Simulation summary

MgCd3ZnTe5 (Cm) by r2SCAN -> E$_{form}$ -0.66 eV/atom
Hf$_{4}$Ti$_{2}$SiGeO$_{16}$ (P$\bar{4}$m2) by r2SCAN -> E$_{form}$ -3.36 eV/atom
ScY$_{2}$AlN$_{4}$ (P$\bar{4}$2m) by PBE -> E$_{form}$ -1.36 eV/atom
ZrPtS$_{2}$Se$_{2}$ (P3m1) by MACE-MPA-0 (machine-learned potential) (remark: doubtful: it includes the strain energy of another functional's geometry) -> E$_{form}$ -0.86 eV/atom
Li2CoFeF7 (Imma) by PBE+U -> E$_{form}$ -2.71 eV/atom
HfZr$_{2}$AlN$_{4}$ (Pmm2) by r2SCAN -> E$_{form}$ -1.74 eV/atom
Mn$_{3}$SeO$_{6}$ (R3) by PBE (remark: doubtful: it includes the strain energy of another functional's geometry) -> E$_{form}$ -1.27 eV/atom
GeScGa3Te7 (P3m1) by PET-OMAD-S (machine-learned potential) (remark: doubtful: it includes the strain energy of another functional's geometry) -> E$_{form}$ -0.37 eV/atom
Mn3Ru3In2C2 (P4mm) by MACE-MPA-0 (machine-learned potential) -> E$_{form}$ 0.02 eV/atom
ordered NbAs$_{0.25}$P$_{0.75}$ (Cm) by LDA -> E$_{form}$ -1.03 eV/atom
PbSn$_{3}$O$_{4}$, free-standing 2D crystal by PBE (remark: doubtful: it includes the strain energy of another functional's geometry) -> E$_{form}$ -1.19 eV/atom
PtZnSi (F-43m) by r2SCAN -> E$_{form}$ -0.46 eV/atom
Pd$_{3}$Au$_{3}$Sn$_{2}$ (P$\bar{6}$m2) by PBEsol -> E$_{form}$ -0.28 eV/atom
Al$_{3}$NP$_{2}$ (P3m1) by PET-MAD-S 1.6 (machine-learned potential) -> E$_{form}$ -0.71 eV/atom
TiTaNb2 (Pmmm) by PET-OMAD-S (machine-learned potential) -> E$_{form}$ 0.03 eV/atom
CdHg2Zn5Se8 (Pm) by PET-OMat-S (machine-learned potential) -> E$_{form}$ -0.55 eV/atom
Sn2Zn3SSe4 (Cm) by r2SCAN -> E$_{form}$ -0.46 eV/atom
ordered Sn$_{0.2}$Ge$_{0.1}$Si$_{0.7}$ (Imm2) by r2SCAN -> E$_{form}$ 0.11 eV/atom
ordered W$_{0.25}$Mo$_{0.75}$N (P2/m) by PET-OMAD-S (machine-learned potential) -> E$_{form}$ -0.57 eV/atom
TaWMo$_{2}$Se$_{8}$ (P3m1) by MACE-MPA-0 (machine-learned potential) (remark: doubtful: it includes the strain energy of another functional's geometry) -> E$_{form}$ -0.67 eV/atom
Ni$_{3}$AgCu$_{2}$Bi$_{2}$ (Pmm2) by PBE -> E$_{form}$ 0.16 eV/atom
Ge$_{3}$Si$_{2}$C$_{3}$ (P3m1) by rev-vdW-DF2 -> E$_{form}$ 0.26 eV/atom
Sc$_{2}$Hf$_{3}$C$_{4}$N (R3m) by MACE-MPA-0 (machine-learned potential) -> E$_{form}$ -1.03 eV/atom
SnGePbSiO8 (Imm2) by PBEsol -> E$_{form}$ -1.66 eV/atom